DFT results

| Compound | Case | Theory | Remark | Hf-177 isotropic HFCC [MHz] | Axial part (A∥ − A$_{iso}$)/2 of the ¹⁷⁷Hf hyperfine tensor [MHz] |
|---|---|---|---|---|---|
| monoclinic hafnium(IV) oxide | Mg–Nb defect pair (Mg$_{\mathrm{Hf}}$–Nb$_{\mathrm{Hf}}$), charge -2, spin 1/2, about C1 symmetry, nucleus: Hf with 7 O at 2.05 to 2.25 Å, 3.39 Å from the atom with the most spin | DFT-HSE06 | hardly checked against measurements for such a metal; the isotropic part lacks core polarization | 5.26 | 0.53 |